DFT results

Task: estimate the PBE result for monoclinic ordered In₀.₆Al₀.₄As in Cm (+3% isotropic strain within the (100) plane).
Answer: maximum distance from As to its first-shell neighbors 2.743 Å and lattice strain perpendicular to the (100) planes -1.897 %

Q: What does PBE give for orthorhombic PtNiAlAs in Pmn2₁ (+1.5% isotropic strain within the (001) plane)?
A: The maximum distance from As to its first-shell neighbors is 2.919 Å and the lattice strain perpendicular to the (001) planes is -2.079 %.

Task: estimate the PBE result for monoclinic LiCa₄GaAs₄ in Cm (uniaxially strained by +2.4% along [001]).
Answer: maximum distance from As to its first-shell neighbors 3.109 Å and avg. transverse strain εT -0.567 %

Q: What does PBE+D3(BJ) give for monoclinic Sb₂AsPF in C2/m (-2% isotropic strain within the (001) plane)?
A: The maximum distance from As to its first-shell neighbors is 2.704 Å and the lattice strain perpendicular to the (001) planes is 1.594 %.

Q: What does PBEsol give for orthorhombic Pb₂AsTaO₆ in Amm2 (uniaxially strained by -1% along [001])?
A: The maximum distance from As to its first-shell neighbors is 1.795 Å and the avg. transverse strain εT is 0.139 %.

Task: estimate the r2SCAN result for orthorhombic AlGaAsP in Pmm2.
Answer: maximum distance from As to its first-shell neighbors 2.441 Å

Q: What does r2SCAN give for orthorhombic Ga₃Al₃N₄As₂ in Pmm2 (uniaxially strained by +1% along [010])?
A: The maximum distance from As to its first-shell neighbors is 2.361 Å and the avg. transverse strain εT is -0.305 %.

Task: estimate the PBE result for monoclinic Au₂BiAsO₈ in C2 (uniaxially strained by +1% along [100]).
Answer: maximum distance from As to its first-shell neighbors 1.860 Å and avg. transverse strain εT -0.571 %

Task: estimate the PBEsol result for orthorhombic ordered InP₀.₇₅As₀.₂₅ in Amm2 (uniaxially strained by +1% along [001]).
Answer: maximum distance from As to its first-shell neighbors 2.614 Å and avg. transverse strain εT -0.353 %

Task: estimate the r2SCAN result for In5P3As2 in Cm (-2.4% uniaxial strain along [010]).
Answer: maximum distance from As to its first-shell neighbors 2.638 Å and avg. transverse strain εT 0.645 %

Q: What does PBEsol give for orthorhombic ordered GaP₀.₅As₀.₅ in Pmn2₁ (-1% isotropic strain within the (001) plane)?
A: The maximum distance from As to its first-shell neighbors is 2.440 Å and the lattice strain perpendicular to the (001) planes is 0.900 %.

Q: What does PBE give for TiPdAlAs in Pmn21?
A: The maximum distance from As to its first-shell neighbors is 2.831 Å.

Q: What does rVV10 give for monoclinic AsSb₃ in Cm (+0.5% isotropic strain within the (100) plane)?
A: The maximum distance from As to its first-shell neighbors is 2.791 Å.

Q: What does PBE give for orthorhombic zirconium diarsenide in Pnma (+4.5% isotropic strain within the (100) plane)?
A: The maximum distance from As to its first-shell neighbors is 3.160 Å and the lattice strain perpendicular to the (100) planes is -3.084 %.

Task: estimate the PBEsol result for orthorhombic In₄PAs₂Sb in Amm2.
Answer: maximum distance from As to its first-shell neighbors 2.691 Å

Q: What does PBE give for AsTaTe4 in Cmmm (at 0.5 GPa)?
A: The maximum distance from As to its first-shell neighbors is 2.931 Å and the volume change is -1.037 %.